Calculated properties

r²SCAN+rVV10//rev-vdW-DF2 predicts that the reaction C2H4* → CH2CH* + H* on Ir(111) precovered with 3.9 C per nm² (1.03 nm² cell) (remark: not checked against measurements; the layer rearranges into a lower form than its reference; the search may have missed a lower arrangement of the layer) has an energy of reaction with all species adsorbed separately of -0.01 eV.
ωB97M-V//ωB97X-D3(BJ) predicts that the gas-phase dissociation Ga(allyl)⁻ (rearranged) → Ga⁻ + allyl (remark: not checked against measurements; an atom's spin-orbit lowering may be too small; more diffuse functions might bind the anion more; the ion is at best metastable) has a 0 K dissociation energy of 2.01 eV.
transition-state theory on optB88-vdW//r²SCAN+rVV10 gives the reaction [C2H3O2]* + Ru(PhEt)(Et-chd) → [C2H3O2]Ru(PhEt)* + Et-chd (Ru(PhEt)(Et-chd) = (1-ethyl-1,4-cyclohexadiene)(ethylbenzene)ruthenium) at a full inhibitor layer of acetic acid (bound by AcOH + OH* → C2H3O2* + H2O; 3.4 per nm²), less one molecule per cell, on amorphous SiO₂ with 4.1 OH/nm² (1.45 nm² surface unit cell, gas-phase pressure of 10 Pa) (remark: not checked against measurements; crowded by its periodic images; from a constrained structure, not a true saddle; one patch of a glass that a learned potential made; the products lie above the transition state; the slab has a lower form; with estimated vibrations) a log10 of the net turnover frequency in s⁻¹ at 150 °C, neglecting competing reactions of -19.7, a log10 of the net turnover frequency in s⁻¹ at 250 °C, neglecting competing reactions of -16.2 and a log10 of the net turnover frequency in s⁻¹ at 350 °C, neglecting competing reactions of -13.9.
r²SCAN+rVV10 predicts that hydroxylated rutile SnO2(110), with 4.7 terminal OH and 4.7 bridging OH per nm², after replacing 4.7 OH per nm² by F (A = 1.29 nm² per surface cell) (remark: from a provisional projection; sensitive to the slab's thickness) has a mean ICOHP in the starting surface of the tin–oxygen back bonds that remain intact, surface Sn subsequently bonded to 1 added F of -4.54 eV and a final-state average ICOHP of the unbroken back bonds to O of surface Sn atoms having 1 added F neighbors of -4.55 eV.
optB88-vdW//rev-vdW-DF2 gives the loss of one Cl atom from adsorbed AlClF₂ to the Al/Rh-terminated RhAl(110) surface, leaving AlF₂* and Cl* (remark: this method puts whole depositions too far uphill) an energy of reaction with all species adsorbed separately of -0.05 eV.
r²SCAN-D4//ωB97X-D3(BJ) gives gaseous Zr(OH)⁻ (triplet, anion of: hydroxozirconium) (remark: the singlet is spin-contaminated, so the true gap is probably about twice this) a ΔE_elec(singlet − triplet) of 0.14 eV.
PBE0-D3(BJ) on r²SCAN+rVV10 geometries predicts that one Ar atom in Si₄₄N₆₂H₂₆ supercell representing amorphous SiN:H with 20 at% H (most stable location in one simulation box, center-to-nearest-atom distance in undisturbed glass: 2.19 Å, shortest contact: Ar···H 2.46 Å) (remark: not checked against measurements; the glass is a bond-switching model) has a ΔE_sol (free gas → dissolved state, negative if exothermic) of 0.22 eV.
r²SCAN+rVV10 predicts that the reaction [C3H7O]* + HfCl4 → Cl* + [C3H7O]HfCl3 at a full inhibitor layer of isopropanol (bound by iPrOH → C3H7O* + ½ H2; 4.0 per nm²) on bare W(110) surface (slab cell with a surface area of 1.48 nm²) (remark: an unconfirmed saddle) has a reacting Hf···O separation at the transition state of 3.04 angstrom, a reacting Hf···Cl separation at the transition state of 2.37 angstrom and a reacting Cl···W separation at the transition state of 3.67 angstrom.
DFT-LDA gives a single WS₂ layer in the AcA position atop an AbA BaB-stacked MoS₂ homobilayer (stacking written from the bottom layer up, anion sites capitalized, lattice mismatch fully accommodated by strain) (remark: not checked against measurements) a computed energy band gap of 0.95 eV.
rev-vdW-DF2//r²SCAN+rVV10 gives tricarbonyl(trimethylenemethane)ruthenium adsorbed on a full inhibitor layer of acetic acid (bound by AcOH → C2H3O2* + ½ H2; 7.6 per nm²) on bare Ru(0001) surface (slab cell with a surface area of 1.57 nm²) (remark: not checked against measurements) an energy of molecular adsorption, with negative values meaning bound of -0.30 eV.
scalar-relativistic ωB97M-V predicts that a neutral Na atom interacting with a neutral Os atom in vacuum (lowest electronic state found, unrestricted calculation) (remark: unlike r2SCAN's) has a 2M_S at R = 0.6 Å of 1 and a 2M_S at R = 0.9 Å of 1.
transition-state theory on ωB97M(2)//PBE0-D3(BJ) predicts that the gas-phase reaction ZrCp2(NMe2)2 → ZrCp2H(NMe2) + MeN=CH2 (remark: not checked against measurements) has a log10 k∞ (s⁻¹) at 200 °C of -9.7, a log10 k∞ (s⁻¹) at 300 °C of -5.7 and a log10 k∞ (s⁻¹) at 400 °C of -2.9.
GGA-PBEsol predicts that rutile TiO2 with 4 Ce for Ti in 8 formula units (one quasi-random cell, stress-free, space group P1) (remark: not checked against measurements; the rutile cell is partly reconstructed) has a lowest Γ-point optical phonon frequency (24-atom cell, no LO-TO splitting) of 62 cm⁻¹ and a maximum zone-center optical frequency ω_max for the 24-atom cell excluding LO-TO splitting of 798 cm⁻¹.
r²SCAN+rVV10 gives polar orthorhombic (Pca21) Hf0.5Zr0.5O2 with Sc on 6.25% of the cation sites and compensating vacancies on 1.56% of the O sites ((111) film at -2% biaxial strain, one quasi-random Hf15Zr15Sc2O63 cell, uniform polarization reversal through the tetragonal structure) (remark: not checked against measurements) a barrier height for polarization switching of 37.0 meV per formula unit, an energy difference between the reversed and initial states at fixed dopant positions of 4.3 meV per formula unit, a spontaneous polarisation along c, taken as half the switched charge of 53.4 μC/cm² and an out-of-plane spontaneous polarisation of 31.8 μC/cm².
RPBE on rescaled rev-vdW-DF2 geometries gives In in place of one Si atom 0.5 Å below the Si-terminated tetragonal WSi2(112) surface (remark: the same calculation in rev-vdW-DF2 missed its lab check on pure metals) a ΔE_sub (In from InH₃(g) − 3/2 H₂(g), Si to Si(s)) of -1.34 eV and an energy of the impurity at this site relative to the same kind of site 4.4 Å deep (negative means more stable here) of -2.15 eV.
r²SCAN predicts that S segregated at the Σ3 (111)[11̄0] symmetric tilt grain boundary in fcc Cu (1 solute atom per 0.66 nm²) (remark: not checked against measurements) has a segregation energy to the free surface, referenced to a substitutional solute in bulk Cu, most favourable site on either fracture surface (negative favours segregation) of -2.22 eV.
DD-RSH-CAM gives N on O's site in YAG (Y3Al5O12) (space group Ia-3d) (remark: the host's gap may be too wide; this method missed its lab check) an E(4+/+) - E_VBM of 2.88 eV, an E_CBM - E(4+/+) of 5.21 eV, an E(+/0) - E_VBM of 2.92 eV, an E_CBM - E(+/0) of 5.17 eV, an E(0/-) - E_VBM of 4.08 eV and an E_CBM - E(0/-) of 4.01 eV.
r²SCAN gives molybdenum (Mo) (space group Im3̄m, #229) (shear plane (112), shear direction [1̄1̄1], isotropic tension held at 2 GPa, remaining stresses relaxed, with the hydrostatically expanded crystal as the stress and strain reference) a true shear stress τ at γ = 17.5% of 16.2 GPa, a true shear stress τ at γ = 19.2% of 16.0 GPa and a true shear stress τ at γ = 21% of 15.2 GPa.
PBE0-D3(BJ)//ωB97X-D3(BJ) gives the gas-phase dissociative electron attachment e⁻ + Hf(OMe)4(AsH3) → Hf(OMe)4⁻ + AsH3 (remark: not checked against measurements) a thermochemical threshold at 0 K of 0.78 eV.
r²SCAN + a Boltzmann size-effect model predicts that InPd₃ (space group Pm3̄m, #221) (single-crystalline, (001) top surface, I ∥ [100], specularity parameter p = 0 at all surfaces) (remark: not checked against measurements; its bulk resistivity comes from a calculation that missed its lab check) has an electrical resistivity as a 5 nm thin film at 295 K of 21.9 micro-ohm cm, an electrical resistivity as a 10 nm thin film at 295 K of 16.1 micro-ohm cm and an electrical resistivity as a 20 nm thin film at 295 K of 12.9 micro-ohm cm.
HSE06 on r²SCAN geometries gives an O atom (bonded to 2 Ga and 1 Zn; 3.62 Å from the defect) at interstitial H (charge -1; as a hydroxyl; nearest metals Ga at 2.5 Å, Zn at 2.8 Å, In at 2.9 Å, Ga at 3.0 Å and Zn at 3.3 Å) in amorphous In-Ga-Zn oxide (In:Ga:Zn = 1:1:2) (remark: such values missed their lab check; a learned potential made the glass; metals trap two of the electrons, and in HSE06 such forms are almost never as stable as charge +1; includes a lasting rearrangement of the glass) a ¹⁷O quadrupole coupling constant (C_Q) of 4.03 MHz.
LDA on r²SCAN+rVV10 geometries gives La_Hf–V_O complex at the 180° (100) domain wall in orthorhombic Pca2_1 Hf₀.₅Zr₀.₅O₂ (reversal of the tetragonal pattern without a polar-layer shift, cations ordered on alternate planes normal to c, one defect of charge +1 per 51 Å² of wall, at (0, 0, 0) and (0.25, -0.25, 0.25) of the nonpolar prototype cell, O site in 3-fold coordination) (remark: not checked against measurements; the defect changes its form as the wall passes; a layer can be half reversed, so the wall's places are only nominal; the defect's form is only metastable; the wall slides freely from some places; uncorrected for its images' field, which can attract the wall) a defect binding energy at the domain wall, where positive values favour binding of 1.270 eV.
r²SCAN-D4//ωB97X-D3(BJ) predicts that the gas-phase addition MoO2I2 + SiH4 → MoO(SiH3)(OH)I2 (remark: not checked against measurements) has a H(TS) − H(separated reactants) at 298 K on the singlet (S = 0) surface of 168.5 kJ mol⁻¹.
HSE06 on r²SCAN geometries gives an O atom (bonded to 4 Ga; to 3 Ga without the defect; 2.63 Å from the defect) at an O vacancy holding one H (charge -1; as H on metal; the missing O was bonded to 3 Ga; nearest metals Ga at 1.6 Å, Ga at 1.6 Å, Ga at 2.1 Å, Ga at 3.3 Å and Ga at 3.4 Å) in a-Ga₂O₃ (remark: such values missed their lab check; a learned potential made the glass; metals trap two of the electrons, and in HSE06 such forms are almost never as stable as charge +1) a ¹⁷O quadrupole coupling constant (C_Q) of -3.27 MHz.